TlGe3SbTe5 (space group Cm), neutral Tl interstitial, 30-atom cell by HSE06 -> calculated widest gap near the Fermi level 0.250 eV, calculated gap between filled and empty levels 0.000 eV
CaAgGa4(001) surface (space group C2/m), 15.5 Å slab by r2SCAN -> work function 4.43 eV